We ran DFT-LDA on tetragonal PbTiO3 [P4mm] and found that its computed energy gap is 1.68 eV.